Task: estimate the r2SCAN meta-GGA result for HgZn2Te3 in No. 9 (remark: signs depend on the cell's orientation).
Answer: nonlinear optical coefficient d33 150 pm/V, nonlinear optical coefficient d11 -106 pm/V, nonlinear optical coefficient d12 101 pm/V, nonlinear optical coefficient d31 -72.4 pm/V, nonlinear optical coefficient d32 -71.3 pm/V and nonlinear optical coefficient d13 1.71 pm/V